1. Y2O2(CN2) [P-3m1]: r2SCAN absolute value of the nuclear quadrupole coupling constant of oxygen 0.448 MHz, frequency of the uppermost O NQR line 0.134 MHz, electric field gradient Vzz at N 1.52 ×10²¹ V/m², quadrupole asymmetry parameter for nitrogen 0.00, absolute value of the nuclear quadrupole coupling constant of nitrogen 0.749 MHz, frequency of the uppermost N NQR line 0.562 MHz
2. monoclinic C13H8Cu2N2O5 [C2/c]: r2SCAN+rVV10 absolute value of the nuclear quadrupole coupling constant of copper 35.7 MHz, frequency of the uppermost Cu NQR line 18.0 MHz
3. triclinic C9H8BrN3O [P-1]: r2SCAN+rVV10 absolute value of the nuclear quadrupole coupling constant of bromine 551 MHz, frequency of the uppermost Br NQR line 276 MHz
4. orthorhombic Ba(OH)Br [Pnma]: r2SCAN absolute value of the nuclear quadrupole coupling constant of oxygen 8.41 MHz, frequency of the uppermost O NQR line 2.52 MHz, electric field gradient Vzz at H 4.59 ×10²¹ V/m², quadrupole asymmetry parameter for hydrogen 0.00, absolute value of the nuclear quadrupole coupling constant of hydrogen 0.317 MHz, frequency of the uppermost H NQR line 0.238 MHz
5. La2Ni2Zn15 [R-3m]: r2SCAN absolute value of the nuclear quadrupole coupling constant of nickel 6.18 MHz, frequency of the uppermost Ni NQR line 3.09 MHz
6. tetragonal MnPd5Cu2 [I4/mmm]: r2SCAN absolute value of the nuclear quadrupole coupling constant of copper 10.4 MHz, frequency of the uppermost Cu NQR line 5.55 MHz
7. tetragonal Ag3CrO4Cl [P4/nmm]: r2SCAN absolute value of the nuclear quadrupole coupling constant of chlorine 0.716 MHz, frequency of the uppermost Cl NQR line 0.358 MHz, electric field gradient Vzz at O 3.28 ×10²¹ V/m², quadrupole asymmetry parameter for oxygen 0.32, absolute value of the nuclear quadrupole coupling constant of oxygen 2.03 MHz, frequency of the uppermost O NQR line 0.598 MHz
8. tetragonal RbSrH2F [P4/mmm]: r2SCAN absolute value of the nuclear quadrupole coupling constant of strontium 27.0 MHz, frequency of the uppermost Sr NQR line 4.51 MHz, electric field gradient Vzz at H 0.38 ×10²¹ V/m², quadrupole asymmetry parameter for hydrogen 0.00, absolute value of the nuclear quadrupole coupling constant of hydrogen 0.026 MHz, frequency of the uppermost H NQR line 0.020 MHz